When MgNb2B6 (P6/mmm) is calculated with r2SCAN, the resistivity temperature coefficient α at 300 K is 0.47 % per K, the electrical resistivity at 77 K is 0.89 μΩ cm, the electrical resistivity ρ at 300 K of a 8 nm wire oriented along the most favourable of the three axes is 23 μΩ cm, the current-weighted carrier mean free path ℓ (300 K) is 14 nm, the Drude relaxation time at 300 K is 19 fs and the κel at 300 K from the Wiedemann–Franz relation is 57 W/m·K.

We ran PBEsol+SOC on hexagonal PtSnY (No. 189) and found that its resistivity temperature coefficient α at 300 K is 0.35 % per K, its electrical resistivity at 77 K is 6.8 μΩ cm, its electrical resistivity ρ at 300 K of a 8 nm wire oriented along the most favourable of the three axes is 29 μΩ cm, its current-weighted carrier mean free path ℓ (300 K) is 10 nm, its Drude relaxation time at 300 K is 19 fs and its κel at 300 K from the Wiedemann–Franz relation is 22 W/m·K.

We ran r2SCAN on hexagonal CSi3Ti5 (No. 193) and found that its resistivity temperature coefficient α at 300 K is 0.39 % per K, its electrical resistivity at 77 K is 8.1 μΩ cm, its electrical resistivity ρ at 300 K of a 8 nm wire oriented along the most favourable of the three axes is 45 μΩ cm, its current-weighted carrier mean free path ℓ (300 K) is 2.9 nm, its Drude relaxation time at 300 K is 8.0 fs and its κel at 300 K from the Wiedemann–Franz relation is 12 W/m·K.

We ran r2SCAN on orthorhombic Ba3GaGe3 (No. 44) and found that its resistivity temperature coefficient α at 300 K is 0.34 % per K, its electrical resistivity at 77 K is 28 μΩ cm, its electrical resistivity ρ at 300 K of a 8 nm wire oriented along the most favourable of the three axes is 64 μΩ cm, its current-weighted carrier mean free path ℓ (300 K) is 3.1 nm, its Drude relaxation time at 300 K is 6.0 fs and its κel at 300 K from the Wiedemann–Franz relation is 5.8 W/m·K.

We ran r2SCAN on orthorhombic As2NbNi (No. 62) and found that its resistivity temperature coefficient α at 300 K is 0.37 % per K, its electrical resistivity at 77 K is 6.7 μΩ cm, its electrical resistivity ρ at 300 K of a 8 nm wire oriented along the most favourable of the three axes is 64 μΩ cm, its current-weighted carrier mean free path ℓ (300 K) is 5.7 nm, its Drude relaxation time at 300 K is 14 fs and its κel at 300 K from the Wiedemann–Franz relation is 15 W/m·K.

We ran PBEsol+SOC on tetragonal BiIn (No. 129) and found that its resistivity temperature coefficient α at 300 K is 0.34 % per K, its electrical resistivity at 77 K is 18 μΩ cm, its electrical resistivity ρ at 300 K of a 8 nm wire oriented along the most favourable of the three axes is 120 μΩ cm, its current-weighted carrier mean free path ℓ (300 K) is 13 nm, its Drude relaxation time at 300 K is 19 fs and its κel at 300 K from the Wiedemann–Franz relation is 9.4 W/m·K.

We ran r2SCAN on cubic Cu3Ni (No. 221) and found that its resistivity temperature coefficient α at 300 K is 0.37 % per K, its electrical resistivity at 77 K is 0.40 μΩ cm, its electrical resistivity ρ at 300 K of a 8 nm wire oriented along the most favourable of the three axes is 12 μΩ cm, its current-weighted carrier mean free path ℓ (300 K) is 28 nm, its Drude relaxation time at 300 K is 42 fs and its κel at 300 K from the Wiedemann–Franz relation is 240 W/m·K.

We ran PBEsol+SOC on tetragonal Ge2Ir2Sr (No. 139) and found that its resistivity temperature coefficient α at 300 K is 0.35 % per K, its electrical resistivity at 77 K is 3.4 μΩ cm, its electrical resistivity ρ at 300 K of a 8 nm wire oriented along the most favourable of the three axes is 27 μΩ cm, its current-weighted carrier mean free path ℓ (300 K) is 12 nm, its Drude relaxation time at 300 K is 17 fs and its κel at 300 K from the Wiedemann–Franz relation is 38 W/m·K.

We ran r2SCAN on LaPt5 (P6/mmm) and found that its resistivity temperature coefficient α at 300 K is 0.34 % per K, its electrical resistivity at 77 K is 4.6 μΩ cm, its electrical resistivity ρ at 300 K of a 8 nm wire oriented along the most favourable of the three axes is 19 μΩ cm, its current-weighted carrier mean free path ℓ (300 K) is 5.1 nm, its Drude relaxation time at 300 K is 8.9 fs and its κel at 300 K from the Wiedemann–Franz relation is 33 W/m·K.

We ran r2SCAN on tetragonal NbPd6Zn (No. 123) and found that its resistivity temperature coefficient α at 300 K is 0.35 % per K, its electrical resistivity at 77 K is 3.2 μΩ cm, its electrical resistivity ρ at 300 K of a 8 nm wire oriented along the most favourable of the three axes is 28 μΩ cm, its current-weighted carrier mean free path ℓ (300 K) is 16 nm, its Drude relaxation time at 300 K is 23 fs and its κel at 300 K from the Wiedemann–Franz relation is 41 W/m·K.

When BaPt5 (P6/mmm) is calculated with r2SCAN, the resistivity temperature coefficient α at 300 K is 0.35 % per K, the electrical resistivity at 77 K is 4.3 μΩ cm, the electrical resistivity ρ at 300 K of a 8 nm wire oriented along the most favourable of the three axes is 25 μΩ cm, the current-weighted carrier mean free path ℓ (300 K) is 7.8 nm, the Drude relaxation time at 300 K is 12 fs and the κel at 300 K from the Wiedemann–Franz relation is 35 W/m·K.

We ran r2SCAN on ThCu2Si2 (I4/mmm) and found that its resistivity temperature coefficient α at 300 K is 0.37 % per K, its electrical resistivity at 77 K is 4.1 μΩ cm, its electrical resistivity ρ at 300 K of a 8 nm wire oriented along the most favourable of the three axes is 46 μΩ cm, its current-weighted carrier mean free path ℓ (300 K) is 9.7 nm, its Drude relaxation time at 300 K is 14 fs and its κel at 300 K from the Wiedemann–Franz relation is 29 W/m·K.

We ran r2SCAN on D022 Pd3Ta and found that its resistivity temperature coefficient α at 300 K is 0.36 % per K, its electrical resistivity at 77 K is 1.6 μΩ cm, its electrical resistivity ρ at 300 K of a 8 nm wire oriented along the most favourable of the three axes is 22 μΩ cm, its current-weighted carrier mean free path ℓ (300 K) is 16 nm, its Drude relaxation time at 300 K is 24 fs and its κel at 300 K from the Wiedemann–Franz relation is 74 W/m·K.

When tetragonal As2Ru2Sr (No. 139) is calculated with r2SCAN, the resistivity temperature coefficient α at 300 K is 0.35 % per K, the electrical resistivity at 77 K is 6.8 μΩ cm, the electrical resistivity ρ at 300 K of a 8 nm wire oriented along the most favourable of the three axes is 56 μΩ cm, the current-weighted carrier mean free path ℓ (300 K) is 6.9 nm, the Drude relaxation time at 300 K is 12 fs and the κel at 300 K from the Wiedemann–Franz relation is 20 W/m·K.

We ran r2SCAN on C14 LuMg2 (No. 194) and found that its resistivity temperature coefficient α at 300 K is 0.35 % per K, its electrical resistivity at 77 K is 4.7 μΩ cm, its electrical resistivity ρ at 300 K of a 8 nm wire oriented along the most favourable of the three axes is 40 μΩ cm, its current-weighted carrier mean free path ℓ (300 K) is 6.2 nm, its Drude relaxation time at 300 K is 12 fs and its κel at 300 K from the Wiedemann–Franz relation is 29 W/m·K.

When tetragonal Mn2PtTi3 (No. 123) is calculated with r2SCAN, the resistivity temperature coefficient α at 300 K is 0.37 % per K, the electrical resistivity at 77 K is 1.8 μΩ cm, the electrical resistivity ρ at 300 K of a 8 nm wire oriented along the most favourable of the three axes is 25 μΩ cm, the current-weighted carrier mean free path ℓ (300 K) is 23 nm, the Drude relaxation time at 300 K is 37 fs and the κel at 300 K from the Wiedemann–Franz relation is 62 W/m·K.

When monoclinic N3Sc2Zr2 (No. 12) is calculated with r2SCAN, the resistivity temperature coefficient α at 300 K is 0.44 % per K, the electrical resistivity at 77 K is 3.0 μΩ cm, the electrical resistivity ρ at 300 K of a 8 nm wire oriented along the most favourable of the three axes is 63 μΩ cm, the current-weighted carrier mean free path ℓ (300 K) is 6.2 nm, the Drude relaxation time at 300 K is 14 fs and the κel at 300 K from the Wiedemann–Franz relation is 19 W/m·K.

We ran r2SCAN on tetragonal Ag9In2Zn (No. 123) and found that its resistivity temperature coefficient α at 300 K is 0.34 % per K, its electrical resistivity at 77 K is 1.5 μΩ cm, its electrical resistivity ρ at 300 K of a 8 nm wire oriented along the most favourable of the three axes is 17 μΩ cm, its current-weighted carrier mean free path ℓ (300 K) is 16 nm, its Drude relaxation time at 300 K is 12 fs and its κel at 300 K from the Wiedemann–Franz relation is 110 W/m·K.

We ran r2SCAN on tetragonal DyZn12 (No. 139) and found that its resistivity temperature coefficient α at 300 K is 0.35 % per K, its electrical resistivity at 77 K is 1.9 μΩ cm, its electrical resistivity ρ at 300 K of a 8 nm wire oriented along the most favourable of the three axes is 15 μΩ cm, its current-weighted carrier mean free path ℓ (300 K) is 17 nm, its Drude relaxation time at 300 K is 14 fs and its κel at 300 K from the Wiedemann–Franz relation is 73 W/m·K.

When Nb2BN (Cmcm) is calculated with r2SCAN, the resistivity temperature coefficient α at 300 K is 0.40 % per K, the electrical resistivity at 77 K is 2.9 μΩ cm, the electrical resistivity ρ at 300 K of a 8 nm wire oriented along the most favourable of the three axes is 30 μΩ cm, the current-weighted carrier mean free path ℓ (300 K) is 8.0 nm, the Drude relaxation time at 300 K is 9.1 fs and the κel at 300 K from the Wiedemann–Franz relation is 31 W/m·K.

We ran PBEsol+SOC on hexagonal LaRhSn (No. 189) and found that its resistivity temperature coefficient α at 300 K is 0.35 % per K, its electrical resistivity at 77 K is 21 μΩ cm, its electrical resistivity ρ at 300 K of a 8 nm wire oriented along the most favourable of the three axes is 100 μΩ cm, its current-weighted carrier mean free path ℓ (300 K) is 2.6 nm, its Drude relaxation time at 300 K is 6.9 fs and its κel at 300 K from the Wiedemann–Franz relation is 7.0 W/m·K.

When B2 AlIr (No. 221) is calculated with PBEsol+SOC, the resistivity temperature coefficient α at 300 K is 0.38 % per K, the electrical resistivity at 77 K is 0.70 μΩ cm, the electrical resistivity ρ at 300 K of a 8 nm wire oriented along the most favourable of the three axes is 43 μΩ cm, the current-weighted carrier mean free path ℓ (300 K) is 86 nm, the Drude relaxation time at 300 K is 67 fs and the κel at 300 K from the Wiedemann–Franz relation is 160 W/m·K.

We ran PBEsol+SOC on tetragonal Hf2N2Rh (No. 139) and found that its resistivity temperature coefficient α at 300 K is 0.40 % per K, its electrical resistivity at 77 K is 2.1 μΩ cm, its electrical resistivity ρ at 300 K of a 8 nm wire oriented along the most favourable of the three axes is 17 μΩ cm, its current-weighted carrier mean free path ℓ (300 K) is 9.1 nm, its Drude relaxation time at 300 K is 11 fs and its κel at 300 K from the Wiedemann–Franz relation is 48 W/m·K.

We ran r2SCAN on tetragonal ErGa6 (No. 125) and found that its resistivity temperature coefficient α at 300 K is 0.34 % per K, its electrical resistivity at 77 K is 5.5 μΩ cm, its electrical resistivity ρ at 300 K of a 8 nm wire oriented along the most favourable of the three axes is 37 μΩ cm, its current-weighted carrier mean free path ℓ (300 K) is 10 nm, its Drude relaxation time at 300 K is 8.3 fs and its κel at 300 K from the Wiedemann–Franz relation is 28 W/m·K.

When Ir2ZnAl (P4/mmm) is calculated with PBEsol+SOC, the resistivity temperature coefficient α at 300 K is 0.36 % per K, the electrical resistivity at 77 K is 0.75 μΩ cm, the electrical resistivity ρ at 300 K of a 8 nm wire oriented along the most favourable of the three axes is 16 μΩ cm, the current-weighted carrier mean free path ℓ (300 K) is 28 nm, the Drude relaxation time at 300 K is 29 fs and the κel at 300 K from the Wiedemann–Franz relation is 170 W/m·K.

When orthorhombic AlCu (No. 63) is calculated with r2SCAN, the resistivity temperature coefficient α at 300 K is 0.37 % per K, the electrical resistivity at 77 K is 0.80 μΩ cm, the electrical resistivity ρ at 300 K of a 8 nm wire oriented along the most favourable of the three axes is 13 μΩ cm, the current-weighted carrier mean free path ℓ (300 K) is 19 nm, the Drude relaxation time at 300 K is 14 fs and the κel at 300 K from the Wiedemann–Franz relation is 140 W/m·K.

When Zr3Cu4Si4 (Immm) is calculated with r2SCAN, the resistivity temperature coefficient α at 300 K is 0.37 % per K, the electrical resistivity at 77 K is 7.3 μΩ cm, the electrical resistivity ρ at 300 K of a 8 nm wire oriented along the most favourable of the three axes is 51 μΩ cm, the current-weighted carrier mean free path ℓ (300 K) is 4.6 nm, the Drude relaxation time at 300 K is 8.8 fs and the κel at 300 K from the Wiedemann–Franz relation is 16 W/m·K.

We ran r2SCAN on orthorhombic Mo5Nb (No. 65) and found that its resistivity temperature coefficient α at 300 K is 0.38 % per K, its electrical resistivity at 77 K is 0.59 μΩ cm, its electrical resistivity ρ at 300 K of a 8 nm wire oriented along the most favourable of the three axes is 14 μΩ cm, its current-weighted carrier mean free path ℓ (300 K) is 15 nm, its Drude relaxation time at 300 K is 15 fs and its κel at 300 K from the Wiedemann–Franz relation is 130 W/m·K.

We ran PBEsol+SOC on hexagonal Cu2TeY2 (No. 187) and found that its resistivity temperature coefficient α at 300 K is 0.35 % per K, its electrical resistivity at 77 K is 8.4 μΩ cm, its electrical resistivity ρ at 300 K of a 8 nm wire oriented along the most favourable of the three axes is 48 μΩ cm, its current-weighted carrier mean free path ℓ (300 K) is 5.3 nm, its Drude relaxation time at 300 K is 11 fs and its κel at 300 K from the Wiedemann–Franz relation is 17 W/m·K.

We ran r2SCAN on hexagonal Cd3Sc (No. 194) and found that its resistivity temperature coefficient α at 300 K is 0.35 % per K, its electrical resistivity at 77 K is 3.6 μΩ cm, its electrical resistivity ρ at 300 K of a 8 nm wire oriented along the most favourable of the three axes is 34 μΩ cm, its current-weighted carrier mean free path ℓ (300 K) is 8.3 nm, its Drude relaxation time at 300 K is 13 fs and its κel at 300 K from the Wiedemann–Franz relation is 39 W/m·K.

We ran r2SCAN on tetragonal Ru2Si2Y (No. 139) and found that its resistivity temperature coefficient α at 300 K is 0.38 % per K, its electrical resistivity at 77 K is 2.1 μΩ cm, its electrical resistivity ρ at 300 K of a 8 nm wire oriented along the most favourable of the three axes is 22 μΩ cm, its current-weighted carrier mean free path ℓ (300 K) is 9.1 nm, its Drude relaxation time at 300 K is 15 fs and its κel at 300 K from the Wiedemann–Franz relation is 48 W/m·K.

We ran PBEsol+SOC on CrB-type RhTh and found that its resistivity temperature coefficient α at 300 K is 0.34 % per K, its electrical resistivity at 77 K is 3.4 μΩ cm, its electrical resistivity ρ at 300 K of a 8 nm wire oriented along the most favourable of the three axes is 23 μΩ cm, its current-weighted carrier mean free path ℓ (300 K) is 8.1 nm, its Drude relaxation time at 300 K is 12 fs and its κel at 300 K from the Wiedemann–Franz relation is 45 W/m·K.